DFT results

According to r²SCAN, a nearest-neighbor P_N–Mn_Ga pair in wurtzite gallium nitride (charge +1, Cs but nearly C3v symmetry, local vibrational mode: the 2nd highest of 3, in a phonon gap) has a fraction of the mode's kinetic energy localized on the defect's P atom of 0.74, a fraction of the mode's kinetic energy on a Ga atom 2.24 Å from the defect's P atom (larger fraction of 2 such atoms) of 0.13, a kinetic energy fraction of the mode localized on the smaller contributor of the 2 Ga neighbors at 2.24 Å from the defect P of 0.09 and a vibration angle of the defect's P atom with respect to the c-axis of 87 deg.
According to r²SCAN, a nearest-neighbor H_i–O_Se pair in 2H-tungsten diselenide in P63/mmc (2H polytype, at the measured lattice, charge 0, C3v symmetry, local vibrational mode: the highest of 4, mainly a stretch of O-H) has a fraction of the mode's kinetic energy localized on the defect's H atom of 0.94, a fraction of the mode's kinetic energy localized on the defect's O atom of 0.06 and a vibration angle of the defect's H atom with respect to the c-axis of 0 deg.